We ran r2SCAN+rVV10 on tetragonal La₄Sb₂Te [I4̄2d, no. 122] and found that its states at the Fermi level is 0.97 per eV per atom.